Computed values

on Mo(111), the step Mo(cyclo-CCHCHCHCH)(CH2CHCH2)(CO)2(a) → Mo(CH2CHCH2)(CO)2(a) + cyclo-CCHCHCHCH(a) was studied in harmonic transition-state theory on rev-vdW-DF2 (remark: this method missed its lab check on barriers; the saddle has no imaginary mode on a rigid slab; the barrier may be far too high, as the path may not begin at the reactant's lowest pose), where its base-10 logarithm of the forward reaction rate constant in s⁻¹ at 200 °C equals 9.0, its base-10 logarithm of the forward reaction rate constant in s⁻¹ at 300 °C equals 9.7, its base-10 logarithm of the forward reaction rate constant in s⁻¹ at 400 °C equals 10.2 and its 300 °C reverse rate constant per site at unit coverages, log10(k/s⁻¹) equals 1.4. Within rev-vdW-DF2//r2SCAN+rVV10, the etch step *WF3 + *F → WF4(g) (the W is an adatom, and takes F from the terrace) on W(110) with a terrace F density of 8.0 per nm² (cell area 1.13 nm²) (remark: not checked against measurements; a higher saddle may lie on the way) is found to have a barrier height of 0.92 eV and a reverse barrier from the adsorbed products of 0.79 eV. A surface Zn atom (bonded to 4 O; 2.6 Å below the adsorbate-free surface's top heavy atom) beside the adsorbed product of the step O-H* + O-HfCl3* → (O)2HfCl2* + HCl (earlier: HfCl4 binds at O-H and loses Cl as HCl) on a-InGaZnO4 (6.9 OH/nm²) (θ = 0.86 nm⁻²) was studied in PBEsol ΔSCF on r2SCAN+rVV10 geometries (remark: its lab check passed, but had no case like this; one small patch, and a learned potential made the glass; the surface is metastable, as it has a lower form; the product may have lower forms), where its Zn 2p3/2 binding energy shift relative to the substrate peak equals 0.19 eV. Within r2SCAN+rVV10, a single Rh adatom on bare C54-TiSi2(001) (remark: this method missed its lab check on metal adatoms; probably depends on the cell's size; the thin slab distorts; the surface is metastable, as it has a lower form; one such structure, met by chance) is found to have an atomic adsorption energy with respect to the isolated atom, once incorporated into or reconstructing the surface of -7.738 eV. Dicarbonyl(cyclopentadienyl)(ethyl)ruthenium adsorbed on a-SiO2 (4.1 OH/nm²) (supercell area of 1.45 nm²) was studied in transition-state theory on HSE06-D3(BJ)//r2SCAN+rVV10 (remark: not checked against measurements; one patch of a glass that a learned potential made; the slab has a lower form), where its Arrhenius E_a for molecular desorption at 250 °C equals 1.04 eV, its log10 of the rate coefficient for molecular desorption in s⁻¹ at 150 °C equals 6.8, its log10 of the rate coefficient for molecular desorption in s⁻¹ at 250 °C equals 9.2, its log10 of the rate coefficient for molecular desorption in s⁻¹ at 350 °C equals 10.8 and its log10 of the rate coefficient for molecular desorption in s⁻¹ at 450 °C equals 11.9. The reaction Ru(dmbd)(CO)2* + H2 → Ru(dmbd)(CO)(H2)* + CO on β-Si3N4(0001) with 6.0 OH and 6.0 NH per nm², carrying the product of Ru(dmbd)(CO)3 → Ru(dmbd)(CO)2* + CO (1.50 nm² cell) was studied in ωB97M-V//r2SCAN+rVV10 (remark: not checked against measurements; the adsorbed and transition states count from slightly different forms of the surface; the reference surface relaxed to a lower form; the slab has a lower form), where its ΔE‡ (from the adsorbed state) equals 1.45 eV. Within binary-encounter-Bethe (BEB) theory on Hartree-Fock orbitals with an ωB97M-V threshold, gaseous Rh(C4H6) (name: (butadiene)rhodium) (remark: not checked against measurements; Hartree-Fock's electronic state may differ from DFT's) is found to have a total ionisation cross section σ_ion for 50 eV electrons of 15.3 Å², a total ionisation cross section σ_ion for 70 eV electrons of 16.1 Å², a total ionisation cross section σ_ion for 100 eV electrons of 15.7 Å², a total ionisation cross section σ_ion for 200 eV electrons of 12.5 Å², a total ionisation cross section σ_ion for 500 eV electrons of 7.44 Å² and a total ionisation cross section σ_ion for 1000 eV electrons of 4.53 Å². The reaction H* + H* → H2(g) (recombinative desorption) with one atom from each of two neighbouring top atoms that aren't dimerised (SiH-H and SiH-H) on H-passivated Si(001)-(2×1) with +3.0% biaxial in-plane strain (surface supercell of 2.51 nm²) was studied in ωB97M-V//r2SCAN+rVV10 (remark: r2SCAN+rVV10 missed its lab check on barriers; a lower path may exist), where its forward activation energy equals 3.11 eV and its reverse barrier from the adsorbed products equals 2.74 eV. Within r2SCAN+rVV10//rev-vdW-DF2, the surface reaction CH2CHCCH2O_ads → CHCHCCH2O_ads + H_ads on single-crystal Ru(10-15) (remark: the same calculation in rev-vdW-DF2 missed its lab check) is found to have a reaction barrier measured from the adsorbed reactant of 0.24 eV. O2 on clean monoclinic HfO2(-111) (intact molecule, surface coverage 0.76 nm^-2) was studied in r2SCAN+rVV10, where its energy cost of deforming the surface to its adsorbed geometry equals 0.01 eV, its E_def(adsorbate) equals 0.00 eV, its interaction energy of the strained adsorbate and surface in the distortion/interaction analysis equals -0.31 eV, its non-local van der Waals contribution to the adsorption energy equals -0.13 eV, its ΔZPE of adsorption equals 0.03 eV and its maximum harmonic frequency of the adsorbate equals 1590 1/cm. Within r2SCAN+rVV10, a vacuum-separated ZrO2 (010) slab containing 5 cation planes and constructed from the nonpolar orthorhombic structure (space group Pbcn) (pristine surface, indexed using lattice parameters 5.0, 5.6 and 5.2 Å) (remark: not checked against measurements; the Pbcn crystal isn't quite a minimum; it may have no barrier to the lower form; only metastable) is found to have a diagonal component of the surface stress tensor along the 5.03 Å cell edge (tension positive) of -0.13 N/m, a surface stress in the in-plane direction orthogonal to the 5.03 Å edge of the surface cell (positive values tensile) of -5.69 N/m and an absolute off-diagonal component of the surface stress tensor, with one axis along the 5.03 Å cell edge of 1.55 N/m. the gas-phase dissociative electron attachment e⁻ + SiMe2I2 → SiMeI2 + CH3⁻ was studied in r2SCAN-D4//ωB97X-D3(BJ) (remark: not checked against measurements), where its minimum energy thermochemically required for the reaction at 0 K equals 3.57 eV. Within r2SCAN+rVV10, Ti(OiPr)4 adsorbed on a free monolayer of MoS2, with one top S in 16 missing (intact molecule, surface coverage 0.72 nm^-2) is found to have an energy cost of deforming the surface to its adsorbed geometry of 0.00 eV, an E_def(adsorbate) of 0.04 eV, an interaction energy of the strained adsorbate and surface in the distortion/interaction analysis of -1.09 eV and a non-local van der Waals contribution to the adsorption energy of -0.83 eV. P on C's site next to a vacancy of Si in 4H-SiC (P63mc) (on the hexagonal site of C and the quasi-cubic site of Si, net spin 1 μB at charge -2 and 0 μB at charge -3, in a metastable form at charge -3) was studied in r²SCAN (remark: the same atoms are lower as another defect), where its generalised configuration coordinate offset ΔQ between the -2 and -3 charge states equals 1.02 amu^½ Å and its maximum displacement of any atom between the q = -2 and q = -3 geometries equals 0.12 Å. an isolated pair of neutral P and Mn atoms (lowest electronic state found, spin-unrestricted) was studied in scalar-relativistic r2SCAN, where its mean-square total spin ⟨S²⟩ at a distance of 0.2 Å equals 2.01, its mean-square total spin ⟨S²⟩ at a distance of 0.25 Å equals 0.00, its mean-square total spin ⟨S²⟩ at a distance of 0.3 Å equals 0.00, its mean-square total spin ⟨S²⟩ at a distance of 0.35 Å equals 0.00, its mean-square total spin ⟨S²⟩ at a distance of 0.4 Å equals 0.00 and its mean-square total spin ⟨S²⟩ at a distance of 0.45 Å equals 2.01. interstitial Cu in amorphous Ga2O3 (charge: +2, configurational average over supercells) was studied in PBEsol on r2SCAN geometries (remark: not checked against measurements; a learned potential made the glass; a lower path may be missing), where its migration barrier over 10 Å from the lowest-energy site equals 2.86 eV. The reaction Rh* + Hacac(g) → Rh(acac)* + 0.5 H2(g) at the added Rh atom (originally bonded to 3 Rh) on adatom on Rh(111) (cell area 1.55 nm²) was studied in rev-vdW-DF2//r2SCAN+rVV10 (remark: not checked against measurements; its electronic state is in doubt; r2SCAN+rVV10's magnetism here may be an artefact), where its energy change on ligand uptake equals -1.40 eV. gaseous PtF2 was studied in PBE0-D3(BJ) (remark: spin-orbit coupling is treated only roughly), where its broken-symmetry (BS) singlet energy referenced to the triplet equals 34.3 kJ mol⁻¹. Within LAK + Landauer transport, Ag at the Σ11 (113) symmetric tilt boundary about [1-10] in fcc Cu (taking the place of copper atoms, 4.72 solute atoms per square nanometre) (remark: the same calculation in r2SCAN missed its lab check on pure metals' clean boundaries; may not be converged) is found to have an excess specific resistance relative to the clean boundary of 0.0215 fΩ m², a RA product of 0.0886 fΩ m², a 1 − T̄ (T̄ = mean electron transmission probability) of 9.11 % and a specific Landauer conductance (per unit area) of 1.029 ×10¹⁵ S/m². oxygen vacancy in amorphous In–Ga–O (In:Ga = 1:2) (model 2 (180 atoms/cell)) was studied in r²SCAN (remark: a learned potential made the glass; not checked against measurements; the RPA puts such levels lower in energy; corrected for the glass's own relaxation), where its E_C − ε(+2/0) with each charge state at its lowest-energy site equals -0.16 eV. Within rev-vdW-DF2 with HSE06 band edges, interstitial Na in zinc-blende InSb (F-43m) (with the pure elements as reservoirs) (remark: an unsure finite-size correction; a lower state may be missing; not checked against measurements) is found to have a midgap formation energy of -0.50 eV and a defect charge state q (E_F at midgap) of 1 e. the splitting of a free GeFCl molecule into neutral GeF and Cl fragments was studied in CCSD(T)//ωB97X-D3(BJ) (remark: not checked against measurements), where its BDE(0 K) equals 4.19 eV. the gas-phase reaction H2O + Si(OH)3(Si(OH)3) → SiH(OH)3 + Si(OH)4 (second reactant: a molecular model of an oxygen vacancy, which is an Si-Si bond; surface modeled: silica) was studied in ωB97X-D3(BJ), where its length of the reacting H–O bond in the first reactant equals 0.96 Å, its Mayer bond order of the reacting H-O bond in the first reactant equals 1.00, its r_Si–Si (reacting bond, reactant 2) equals 2.32 Å, its Mayer bond index of the reacting Si–Si bond of the second reactant equals 0.88 and its Hirshfeld partial charge on Si at the reaction site of the second reactant equals 0.42 e. Phosphorus at the silicon position (P_{Si}) in zinc-blende Ge0.5Si0.5 (No. 216) (ordered approximant, net defect charge +1 e, 1×10²⁶ defects/m³, e-ph scattering omitted) was studied in r2SCAN + T-matrix and Boltzmann transport (remark: this method missed its lab check on dopants that give free carriers; the real, disordered material conducts heat much less well), where its drop in κ_lat at T = 300 K equals 8.9 % and its Δ(1/κ) at 300 K equals 0.77 m K/kW.